DFT results

Compound & Space group & Case & Theory & Remark & V(host + one Na atom) − V(host) [Å^3] \\
\hline
In2Al4O9 & No. 165 & sodium in an interstitial position & r2SCAN & with one Al atom pushed out of its site & 21.0 \\